DFT results

compound; space group; functional; result
Na3AcS3; R-3; r2SCAN+rVV10; "mean Bader charge (Na) 0.84 e; mean Bader charge (Ac) 2.06 e; mean Bader charge (S) -1.52 e"
KTi8O16; P-1; r2SCAN+U; "mean Bader charge (K) 0.91 e; mean Bader charge (Ti) 2.35 e; mean Bader charge (O) -1.23 e"